1. CoAg [P3m1], under biaxial strain of -0.5% in the (0001) plane: optB88-vdW density of states within about 0.2 eV of the Fermi level 0.609 states/eV per atom, mean Fermi velocity 4.588 10⁵ m/s, spin polarisation near the Fermi level -50.39 %, largest spin moment on one atom 1.660 μB
2. NbCrC [P4/nmm]: DFT-LDA density of states within about 0.2 eV of the Fermi level 0.565 states/eV per atom
3. HfZrNb$_3$N$_5$ [Imm2]: GGA-PBE density of states within about 0.2 eV of the Fermi level 0.400 states/eV per atom
4. MgSnGe$_2$Sb$_4$ [Cm]: r2SCAN meta-GGA density of states within about 0.2 eV of the Fermi level 0.339 states/eV per atom
5. YPb3 [Pm-3m]: GGA-PBEsol density of states within about 0.2 eV of the Fermi level 0.589 states/eV per atom, Drude plasma energy (mean over directions) 6.879 eV, resistivity times mean free path, ρλ (mean over directions) 9.918 10⁻¹⁶ Ω m²
6. niobium(IV) selenide, two-dimensional (2D) nanosheet, ε$_{biax}$ = +2.4% in plane: GGA-PBEsol density of states within about 0.2 eV of the Fermi level 0.957 states/eV per atom, energy relative to the unstrained cell 15.35 meV/atom, mean in-plane stress, positive in tension 2.789 N/m
7. L12 Pd$_3$Fe [Pm$\bar{3}$m]: SCAN density of states within about 0.2 eV of the Fermi level 0.603 states/eV per atom, mean Fermi velocity 3.682 10⁵ m/s, spin polarisation near the Fermi level -52.41 %, largest spin moment on one atom 3.532 μB; vs measured: ordered moment = 2.86 μB (for Fe, ordered alloy, neutron diffraction)
8. NbSiC$_2$ [P6$_3$mc]: r2SCAN meta-GGA density of states within about 0.2 eV of the Fermi level 0.389 states/eV per atom
9. Bi$_2$RuFeO$_6$ [R3], +3% uniaxial deformation along [0001]: DFT-LDA density of states within about 0.2 eV of the Fermi level 0.772 states/eV per atom, spin polarisation near the Fermi level 19.93 %, largest spin moment on one atom 3.552 μB
10. LaBiTi2O6 [R32], at 7.5 GPa: GGA-PBEsol density of states within about 0.2 eV of the Fermi level 0.369 states/eV per atom
11. PbSiCSn [Pmn21]: r2SCAN meta-GGA density of states within about 0.2 eV of the Fermi level 0.354 states/eV per atom
12. PtPdNi2 [I4/mmm]: DFT-LDA density of states within about 0.2 eV of the Fermi level 1.654 states/eV per atom, mean Fermi velocity 2.501 10⁵ m/s, spin polarisation near the Fermi level -59.54 %, largest spin moment on one atom 0.749 μB
13. ordered Sn$_{0.5}$Ge$_{0.5}$As [I$\bar{4}$2d]: r2SCAN meta-GGA (remark: doubtful: it relaxed to a cell whose proportions differ from the given one's by over 8%) density of states within about 0.2 eV of the Fermi level 0.269 states/eV per atom
14. TaZrS3Te [P3m1], on the lattice of TaMoS3Te: PBE+D3(BJ) density of states within about 0.2 eV of the Fermi level 0.716 states/eV per atom
15. AgCu$_2$Co [P$\bar{6}$m2]: GGA-PBE density of states within about 0.2 eV of the Fermi level 0.663 states/eV per atom, mean Fermi velocity 4.494 10⁵ m/s, spin polarisation near the Fermi level -48.66 %, largest spin moment on one atom 1.701 μB
16. CaPbNb$_2$O$_6$ [P4mm]: GGA-PBE density of states within about 0.2 eV of the Fermi level 0.303 states/eV per atom
17. ZrCu [Pm$\bar{3}$m], under biaxial strain of -1.5% in the (001) plane: PBE+SOC density of states within about 0.2 eV of the Fermi level 1.374 states/eV per atom, mean Fermi velocity 2.980 10⁵ m/s
18. Fe2CoAl [P4/mmm]: DFT-LDA density of states within about 0.2 eV of the Fermi level 0.989 states/eV per atom, mean Fermi velocity 2.310 10⁵ m/s, spin polarisation near the Fermi level -48.76 %, largest spin moment on one atom 1.847 μB
19. AuIn2 [Fm-3m]: GGA-PBE density of states within about 0.2 eV of the Fermi level 0.354 states/eV per atom, mean Fermi velocity 11.50 10⁵ m/s, shear modulus (Hill average) 18.34 GPa, Young's modulus (Hill average) 49.51 GPa, elastic constant C11 76.36 GPa, elastic constant C12 44.24 GPa
20. MnFeCo2 [P4mm]: GGA-PBEsol (remark: doubtful) density of states within about 0.2 eV of the Fermi level 1.499 states/eV per atom, mean Fermi velocity 2.599 10⁵ m/s, spin polarisation near the Fermi level -16.47 %, largest spin moment on one atom 1.522 μB
21. ordered NiGe$_{0.25}$Si$_{0.75}$ [Pm], +1% uniaxial deformation along [010]: PW91 density of states within about 0.2 eV of the Fermi level 0.302 states/eV per atom
22. Fe$_3$CoPtNi [P3m1], (0001) in-plane biaxial strain of -2.25%, no out-of-plane cell relaxation: GGA-PBEsol density of states within about 0.2 eV of the Fermi level 1.103 states/eV per atom, spin polarisation near the Fermi level 16.16 %, largest spin moment on one atom 2.409 μB
23. CaPd2As2 [I4/mmm]: GGA-PBEsol density of states within about 0.2 eV of the Fermi level 0.386 states/eV per atom
24. WTiS$_2$Se$_2$ [P3m1], pressure: 1.5 GPa: rev-vdW-DF2 density of states within about 0.2 eV of the Fermi level 0.318 states/eV per atom